crystal & symmetry & system & functional & result & experiment \\
\hline
Fe4Ga & R-3m & - & r2SCAN & heat of formation -0.10 eV per atom & - \\
NaK₅S₃ & P3m1 & - & HSEsol & average volume per atom 31.3 Å³/atom & - \\
NaGeB₆P & Amm2 & - & r2SCAN & heat of formation -0.06 eV per atom & - \\
YB₄ & P4/mbm & non-spin-polarized & r2SCAN & density 4.33 g/cm3; E_coh 6.44 eV per atom; N(E_F) 0.10 per eV per atom & YB4 (tetragonal, P4/mbm): density = 4.36 g/cm³ (theoretical (X-ray) density) \\
ScFe2Si2 & I4/mmm & - & r2SCAN & density 4.92 g/cm3; formation energy ΔE_cp relative to the most competing phases 30 meV/atom; E_coh 5.08 eV per atom; N(E_F) 0.35 per eV per atom & - \\
PbTlNaO₂ & P2₁/m & - & r²SCAN+rVV10 & total magnetic moment per atom 0.00 μB per atom & - \\
Fe₂Sr₃O₅Br₂ & I4/mmm & - & r²SCAN+U & heat of formation -2.44 eV per atom & - \\
FeCuF₇ & P1̄ & - & r2SCAN & heat of formation -1.90 eV per atom & - \\
Lu2HgSe4 & Fd-3m & - & r²SCAN+rVV10 & calculated energy band gap 0.15 eV & - \\
V₂TiO₄ & Cmmm & - & r2SCAN & heat of formation -2.72 eV per atom & - \\
RuCrBaH₇ & P4₂/mmc & - & r2SCAN & heat of formation -0.19 eV per atom & - \\
CoVTa₂ & Fm3̄m & - & r2SCAN & density 13.10 g/cm3; formation energy ΔE_cp relative to the most competing phases 105 meV/atom; E_coh 6.40 eV per atom; N(E_F) 0.54 per eV per atom & - \\
perovskite InCoO₃ & Pnma & - & PBE & average volume per atom 10.1 Å³/atom & - \\
ZnCaF₄ & P2/c & - & r2SCAN & density 4.03 g/cm3; E_coh 4.58 eV per atom & - \\
IrMoTi₆ & Pm3̄ & - & r2SCAN & average volume per atom 16.0 Å³/atom & - \\
AlOsTa₂ & F4̄3m & non-spin-polarized & r2SCAN & average volume per atom 16.0 Å³/atom & - \\
CoNiK₂Cl₆ & P2₁/m & - & r²SCAN+U+rVV10 & heat of formation -1.54 eV per atom & - \\
V₂TlCl₅ & P2₁/m & - & r²SCAN+rVV10 & total magnetic moment per atom 0.00 μB per atom & - \\
Sc₂MnLuNaF₁₂ & P1 & - & r2SCAN & average volume per atom 11.2 Å³/atom & - \\
PbInBaH & P3m1 & - & r2SCAN & total magnetic moment per atom 0.00 μB per atom & - \\
Tl2SnTe2 & Cm & - & r²SCAN+rVV10 & density 7.86 g/cm3; formation energy ΔE_cp relative to the most competing phases 27 meV/atom; E_coh 2.93 eV per atom & - \\
NbKO₂ & Cm & - & r²SCAN+rVV10 & heat of formation -2.28 eV per atom & - \\
Co₂TiSc₂ & I4/mmm & - & PBE & total magnetic moment per atom 0.00 μB per atom & - \\
Si₆O₁₁Cl₂ & Fmm2 & - & PBE & heat of formation -2.57 eV per atom & - \\